Calculated properties

Task: estimate the optB86b-vdW on r²SCAN geometries result for Ge impurity in TaN [P-62m] (rich limits set by the pure elements or spontaneous vacancies, ignoring other compounds) (remark: the same calculation in r2SCAN missed its lab check; may not be converged with the cell's size; this route is in doubt).
Answer: equilibrium activation energy of diffusion by Ta vacancies, from its most stable site (Ta-rich) 7.22 eV and equilibrium activation energy of diffusion by Ta vacancies, from its most stable site (N-rich) 4.54 eV